DFT results

| Compound | Symmetry | Method | Result |
|---|---|---|---|
| orthorhombic YAlO₃ | - | PBE+D3 | c33 363 GPa; c44 136 GPa; c66 159 GPa |
| K2FeGe3Se8 | P21 | rev-vdW-DF2 | spin moment per Fe atom 3.08 Bohr magnetons |
| LaCoGe₃ | I4mm | revPBE+D3 | magnetic moment per atom 0.00 μ_B/atom |
| CoB | Pnma | rVV10 | spin moment per Co atom 0.00 Bohr magnetons |